[PBEsol] YWN3 (Pm): enthalpy of formation = -1.05 eV atom⁻¹